Task: estimate the a collision-limit estimate on CCSD(T)//PBE0-D3(BJ) result for the gas-phase reaction AlMe3(NCMe) → AlMe3 + MeCN (NCMe: acetonitrile) (remark: not checked against measurements).
Answer: log10 of an upper bound on the high-pressure rate constant in s⁻¹ (200 °C) 9.9, log10 of an upper bound on the high-pressure rate constant in s⁻¹ (300 °C) 11.2 and log10 of an upper bound on the high-pressure rate constant in s⁻¹ (400 °C) 12.1

Task: estimate the ωB97X-D3(BJ) result for gaseous Mg(CF3)Cl (name: chloro(trifluoromethyl)magnesium).
Answer: Mg-C distance 2.129 Å, Mg-Cl distance 2.170 Å and C-Mg-Cl angle 180 degrees